First-principles data

| Crystal | Case | Method | Remark | Shortest nonbonded distance from adsorbate F to surface O [Å] | Largest change in F-F bond length on adsorption [Å] |
|---|---|---|---|---|---|
| aminated m-HfO$_2$(001) (3.8 bridging NH$_2$, 3.8 bridging OH per nm²) with adsorbed F$_2$ | adsorbed without dissociation, 0.95/nm² | r²SCAN+rVV10 | the surface is metastable, as it has a lower form; at best metastable, as a reacted form is lower in r2SCAN+rVV10 | 2.01 | 0.142 |